Computed values

## LaNiRuP2 [I-4m2, No. 119]
DFT-r2SCAN results
real permittivity ε′ at 633 nm: 0.59
imaginary part of the dielectric function at 633 nm: 15

## SrNiAuSn2 [P4/nmm]
DFT-r2SCAN results
distance between the nearest nickel and tin atoms: 2.51 Å
distance between the nearest gold and tin atoms: 2.80 Å
distance between the nearest strontium and tin atoms: 3.43 Å

## K8Sb2Se [Immm]
r²SCAN+rVV10 results
E_above_hull: 16 meV/atom
cohesive energy of the solid: 2.16 eV per atom
mass density: 2.55 g cm⁻³
E_form (SOC): -0.737 eV per atom

## La2Rh4GaAs3 [P-4m2, No. 115]
DFT-r2SCAN results
La 5d partial density of states at the Fermi level per eV per La atom: 0.67
La 4f partial density of states at the Fermi level per eV per La atom: 0.085
Rh 4d partial density of states at the Fermi level per eV per Rh atom: 0.70
Ga 4s partial density of states at the Fermi level per eV per Ga atom: 0.055
Ga 4p partial density of states at the Fermi level per eV per Ga atom: 0.53
As 4s partial density of states at the Fermi level per eV per As atom: 0.019

## Ba3AgPdO6 [R-3c, No. 167]
DFT-r2SCAN results
magnetisation μ_0M: 0.066 T
spin polarisation at the Fermi level: -95 %

## V6CN3 [R3, No. 146]
DFT-r2SCAN results
reflectivity (450 nm): 56 %
reflectivity (550 nm): 56 %
reflectivity (633 nm): 60 %
reflectivity (650 nm): 61 %

## VPd6Ag3 [P21/m]
DFT-r2SCAN results
cell volume per atom: 15.5 Å³/atom

## TiMo2Se2S4 [P3m1]
r²SCAN+rVV10 results
⟨V_Bader⟩(Ti): 9.3 Å³
⟨V_Bader⟩(Mo): 12.8 Å³
⟨V_Bader⟩(Se): 26.9 Å³
⟨V_Bader⟩(S): 22.5 Å³